DFT results

* a-SiO₂ (4.1 OH/nm²), Si atom (in Cl5Si2; bonded to 2 Cl and Si, and to O of the surface) of the adsorbed product of the step O-H* + Si2Cl6 → O-Si(SiCl3)Cl2* + HCl (SiCl3 = trichlorosilyl), coverage 0.69 × 10¹⁴ cm⁻²: HSE06 ΔSCF on r2SCAN+rVV10 geometries (remark: not checked against measurements; one small patch, and a learned potential made the glass; the surface is metastable, as it has a lower form; the product may have lower forms) core-level Si 2p3/2 binding-energy shift (relative to Si bonded to 3 Cl and Si in gaseous Si2Cl6) -0.62 eV